Computed values

compound, symmetry, system, functional, remark, result
rutile SnO2, P42/mnm, "N on O's site next to interstitial H, charge 0, atom: O with 3 Sn at 2.04 to 2.08 Å, 2.7 Å from the defect", r2SCAN, -, ground-state Bader charge of O -1.29 e; Bader charge difference Δq of O (defective minus pristine crystal) 0.00 e
an isolated pair of neutral Na and Kr atoms, -, "lowest electronic state found, head-on collision, by centre-of-mass energy", scalar-relativistic ωB97M-V, not checked against measurements, distance of closest approach r0 at E = 1000 eV 0.4672 Å; distance of closest approach r0 at E = 3000 eV 0.3059 Å
third transition state in the aqueous cleavage of the Si-C bond of SiF3-CH3 (a cluster model of a low-k organosilicate) by water, -, "4 further explicit waters, in pure water, associative path; at this point: Si-C breaks and H transfer", B3LYP-D4/C-PCM, -, Si–C(leaving group) distance 2.054 Å; abs(ν_imag) 1132 cm^-1
A-type lanthanum oxide, -, "(v_La–v_O) defect complex, charge -2, spin 1/2, on the O site with 4 La at a mean 2.39 Å, about Cs symmetry, nucleus: La with 6 O at 2.35 to 2.66 Å, 4.02 Å from the atom with the most spin, mean of 2 alike", HSE06, the isotropic part lacks core polarization, ¹³⁹La Fermi contact hyperfine coupling 265 MHz; anisotropic ¹³⁹La hyperfine coupling constant b (A∥ = a + 2b) 25.3 MHz
CH2CH* dissociation to CH2C* + H* at the (111) surface of iridium, -, -, harmonic transition-state theory on optB88-vdW//rev-vdW-DF2, the same calculation in rev-vdW-DF2 missed its lab check on barriers, log10(kf/s⁻¹) at 200 °C 11.2; log10(kf/s⁻¹) at 300 °C 11.6; log10(kf/s⁻¹) at 400 °C 11.8; log10 of the backward rate constant in site⁻¹ s⁻¹ at 300 °C and unit coverages 7.1
reactant complex of the gas-phase reaction Hf(CH3O)3Cp + C6H5OH → Hf(OC6H5)(CH3O)2Cp + CH3OH, -, "singlet; second reactant: a molecular model of a phenolic hydroxyl; surface modeled: an oxidised carbon mask, or a resist", PW6B95-D3(BJ)//ωB97X-D3(BJ), not checked against measurements, enthalpy at 298 K with respect to the infinitely separated reactants -40.6 kJ/mol
"hexafluorobutadiene adsorbed on Si0.5Ge0.5(100)-(2×1), with one H on each dimer atom", -, "not dissociated, surface concentration 0.82E14 cm-2", ωB97M-V//r2SCAN+rVV10, "not checked against measurements; one random arrangement of the alloy; at best metastable, as a reacted form is lower in r2SCAN+rVV10", Ead (negative values indicate attraction to the surface) -0.38 eV
underdense amorphous InGaZnO4 of density 5.53 g/cm³, -, "O atom (bonded to 1 Ga and 2 Zn; 3.10 Å from the defect) at interstitial H (charge +1; as a hydroxyl; nearest metals Ga at 2.4 Å, In at 2.7 Å, Ga at 2.8 Å, Zn at 2.9 Å and In at 3.5 Å)", HSE06 on r2SCAN geometries, such values missed their lab check; a learned potential made the glass, ¹⁷O quadrupole coupling constant (C_Q) 5.21 MHz
tungsten disilicide (WSi2), "I4/mmm, No. 139", molybdenum interstitial migration, optB86b-vdW on r2SCAN geometries, not checked against measurements; may not be converged with the cell's size, "formation energy of the highest transition state for Mo migration, referenced to bulk Mo 9.07 eV"
bare Ru(0001) surface, -, "reaction NH3 → NH2* + H* (dissociative adsorption), surface supercell of 1.01 nm²", r2SCAN+rVV10, -, "R(H-N) in the transition-state geometry, bond broken 1.41 Å; lower bound on the imaginary vibrational wavenumber of the transition state 1247 cm^-1"
product complex for the gas-phase ligand-exchange reaction MoO2Br2 + Zn(C2H5)2 → MoO2(C2H5)Br + Zn(C2H5)Br, -, multiplicity: singlet, ωB97X-D3(BJ), -, Zn–Br distance (bond formed in the reaction) 2.37 Å; Mayer bond order for the zinc–bromine bond established in the course of the reaction 0.66
m-hafnium oxide, -, "(F_i–H_i) defect complex, defect charge 0, C1 point symmetry", r2SCAN, -, d(H–O) at the defect 0.970 Å; H···O distance from the defect H atom to the nearest acceptor it points toward 1.856 Å; smallest bond length r(F–Hf) at the defect centre 2.101 Å; total spin magnetic moment 0 Bohr magnetons
GaMe3 adsorbed on amorphous SiO2 with 4.1 F per nm², -, "coverage 0.69 per nm², intact", r2SCAN+rVV10, "not checked against measurements; one small patch, and a learned potential made the glass; the surface is metastable, as it has a lower form", Ead (negative values indicate attraction to the surface) -0.56 eV
a bilayer of α-In2Se3 (fourfold side down) on α-In2Se3 (fourfold side up) sliding from AcBbA BcCaB to AcBbA CaAbC stacking, -, "at +2% biaxial strain, sites lettered from the bottom, anions in capitals", LDA, "not checked against measurements; a layer's own planes slip at some shifts, so it may keep its form only by symmetry", energy per unit length of a shear soliton (FK model) 0.726 eV/nm; tensile domain wall energy (Frenkel-Kontorova model) 1.287 eV/nm; tensile soliton width (Frenkel-Kontorova model) 5.51 nm
an isolated pair of neutral Ar and Te atoms, -, lowest electronic state found, scalar-relativistic r2SCAN, -, HOMO eigenvalue at an interatomic distance of 0.25 Å -1.19 eV; HOMO eigenvalue at an interatomic distance of 0.3 Å -2.67 eV; HOMO eigenvalue at an interatomic distance of 0.35 Å -3.19 eV; HOMO eigenvalue at an interatomic distance of 0.4 Å -3.08 eV; HOMO eigenvalue at an interatomic distance of 0.45 Å -3.14 eV; HOMO eigenvalue at an interatomic distance of 0.5 Å -3.11 eV
β-Ga2O3, C2/m, "Ta on Ga's site, octahedral Ga site, charge +2", PBEsol, -, Ta-O bond length (2 nearest O atoms) 1.93 Å; Ta–O stretching force constant for the 2 nearest O neighbors 15.1 eV/Å²; interatomic distance r(Ta–O) to the 3rd closest O atom 1.96 Å; Ta–O bond-stretching force constant k (3rd closest O atom) 11.4 eV/Å²; distance between Ta and its 4th closest O neighbour 2.03 Å; Ta–O stretching force constant for the 4th nearest O atom 7.7 eV/Å²
process MoBr(CO)3(g) + e⁻ → Mo(CO)3(g) + Br⁺(g) + 2e⁻, -, -, B2GP-PLYP-D3(BJ)//ωB97X-D3(BJ), not checked against measurements, thermochemical reaction threshold ΔE(0 K) 14.66 eV
interstitial H near the interface of SiO2 on Si(111), -, "0.1 Å into the amorphous SiO2 from interface 2, bonded to 2 Si at charge +1, bonded to 1 Si at charge -1, Fermi level at the VBM of Si, against H2 molecules", HSE06, one site in one model; not checked against measurements, "formation energy, charge state +1 0.53 eV; formation energy, charge state 0 1.47 eV; formation energy, charge state -1 2.33 eV"
"SiGe:In (F-43m, N_In = 2.2×10²⁰ cm⁻³, 0.926% of Ge sites)", -, "ordered-alloy model without spin-orbit coupling, periodic arrangement of neutral dopant atoms, undoped bulk r2SCAN cell dimensions", r2SCAN, the same calculation in HSE06 missed its lab check, "calculated hole-induced band gap change in the pristine host (jellium model, equal carrier density) 0.005 eV; m*_opt (undoped host + jellium, same hole concentration) 0.288 m0; ħω_p (unscreened, undoped host with jellium background, equal hole density) 1.02 eV"
gas-phase dissociation GaMe(OSiMe3) → GaMe + OSiMe3, -, -, B2GP-PLYP-D3(BJ)//ωB97X-D3(BJ), not checked against measurements, bond cleavage energy at 0 K 3.24 eV
Al3Pt2, "P-3m1, No. 164", "random distribution of platinum vacancies, mean over directions with stationary atoms, defect-to-lattice-site ratio 6.0:100, or 15% of the platinum positions", r2SCAN + Kubo-Greenwood on PBEsol geometries, "not checked against measurements; over 15% unsure, as the sampled cells differ; spin-orbit coupling, which is left out, would probably raise it", residual resistivity ρ0 58.3 micro-ohm cm; ρ_res/c (c = defect concentration) 9.7 μΩ cm per % of sites
gas-phase reaction between GeCl2 and atomic H yielding GeCl and HCl by abstraction, -, -, ωB97M-V//ωB97X-D3(BJ), this method missed its lab check on activation energies, "enthalpy of activation at 298 K (doublet pathway, from separated reactants) -9.3 kJ/mol"
dihafnium silicide (Hf2Si), "I4/mcm, No. 140", Hf–Si vacancy pair, PBEsol, the same calculation in r2SCAN missed its lab check on diffusion in compounds; a lower path may exist, "migration barrier in the basal plane 1.49 eV; activation energy for diffusion in the basal plane (formation + migration), stoichiometric crystal at 300 °C 7.54 eV"
reaction AlH(N(CH3)3)* → Al(N(CH3)3)* + H* on Al-terminated RuAl(100), -, -, optB88-vdW//rev-vdW-DF2, the same calculation in rev-vdW-DF2 missed its lab check, transition-state energy relative to the adsorbed reactant 0.90 eV
the gas-phase addition WOCl4 + BH3 → WH(BH2O)Cl4, -, -, ωB97M-V//ωB97X-D3(BJ), not checked against measurements, enthalpy change at 298 K from the separated reactants to the singlet activated complex of step 1 of 2 6.4 kJ/mol
gas-phase reaction Ba(NEt2)2 → BaH(NEt2) + EtN=CHMe, -, -, ωB97M-V//PBE0-D3(BJ), not checked against measurements; the saddle lies below the separated products, enthalpy of activation at 298 K (one step) 81.8 kJ/mol; one-step activation free energy at 298 K and 1 bar 84 kJ/mol; one-step activation free energy at 500 K and 1 bar 85 kJ/mol; one-step activation free energy at 700 K and 1 bar 86 kJ/mol
Si-N bond breaking by F⁻(aq) in SiCN modeled as a Si(OH)3-NHCH3 cluster, -, "3 additional explicit water molecules, 1 M etchant, associative mechanism", DLPNO-CCSD(T)/CBS//B3LYP-D4 plus ωB97M-V/SMD solvation, this method missed its lab check, "Gibbs energy ΔG at 25 °C of the third intermediate (an adduct) referenced to infinitely separated reactants 1.4 kJ/mol; fourth transition-state free energy with respect to infinitely separated reactants (silicon–nitrogen bond cleavage, 25 °C) 11.8 kJ/mol; relative Gibbs energy of the post-reaction complex (25 °C, separated reactants as zero) -1.4 kJ/mol"
Al-doped rutile TiO2 with 1 Al replacing Ti and 1 interstitial H per 8 formula units, -, "(110) film with in-plane lattice fixed to SnO2, most favorable arrangement found, P1 symmetry, a ≤ b in the ideal rutile frame, one domain, fixed-cell response at 0 K", LDA, "the same calculation in r2SCAN+rVV10 missed its lab check; the cell is polar, so this may be a frozen ferroelectric's response; undoped rutile TiO2 comes out much too soft", relative permittivity normal to the film between −1 and +1 MV/cm 52.3; through-thickness polarization induced by a 1 MV/cm field (polarity with the weaker response) 4.34 μC cm⁻²; volumetric energy storage density (ESD) at 1 MV/cm across the film thickness in the stiffer bias polarity 2.10 J/cm³
"F-adsorbed Cu(111) (θ = 1.5 F/nm², initially adsorbate-free surface)", -, cell area 0.66 nm², rev-vdW-DF2//r2SCAN+rVV10, r2SCAN+rVV10 missed its lab check on level shifts, work function (WF) 5.28 eV; ΔΦ relative to the unmodified surface 0.22 eV
reaction NH3* → NH2* + H* on Si-terminated ZrSi2(021) (axes c < a < b), -, -, RPBE//rev-vdW-DF2, not checked against measurements, ΔE_rxn (species adsorbed separately) -0.92 eV
PtAl2, Fm-3m, "(111) surface, outer planes as cut: Pt/Al/Al/Pt at depths of 0.0/0.9/2.6/3.4 Å", rev-vdW-DF2, not checked against measurements, surface formation energy (at mid-range chemical potentials) 2.28 J m⁻²; surface formation energy (Al-poor limit) 2.09 J m⁻²; surface formation energy (Al-rich limit) 2.47 J m⁻²
tantalum trialuminide (Al3Ta), "I4/mmm, No. 139", "off-stoichiometric, +0.2 at.% Ta, Strukturbericht D0_22", RPBE + transition-state theory with r2SCAN vibrations, the same calculation in r2SCAN missed its lab check on diffusion in compounds; a lower path may exist, "Ea(Al, ⊥ c, 300 °C) for net transport, non-tracer 2.09 eV; lg(D⊥c/(cm²/s)) of Al, net-transport non-tracer diffusivity, T = 100 °C -30.2; lg(D⊥c/(cm²/s)) of Al, net-transport non-tracer diffusivity, T = 300 °C -20.4; lg(D⊥c/(cm²/s)) of Al, net-transport non-tracer diffusivity, T = 400 °C -17.7"